First-principles data

At the r²SCAN level, TaOF3 (Cmcm) shows a net spin moment of 0.00 μB/atom. According to GGA-PBE, Pt4Sn (Cmmm) has a net spin moment of 0.00 μB/atom. At the r²SCAN level, Cs2TlScF6 (Fm-3m) shows a net spin moment of 0.00 μB/atom. At the r²SCAN level, La2NiO3F2 (Cccm) shows a net spin moment of 0.00 μB/atom. At the r²SCAN level, CoFe3Se4 (P-42m) shows a net spin moment of 0.12 μB/atom. According to r²SCAN+U, Li5MnO6 (C2/m) has a net spin moment of 0.50 μB/atom. At the HSE level, tricalcium magnesium disilicate (C2/c) shows a net spin moment of 0.00 μB/atom. At the HSEsol level, KCdP (P6_3/mmc) shows a net spin moment of 0.00 μB/atom.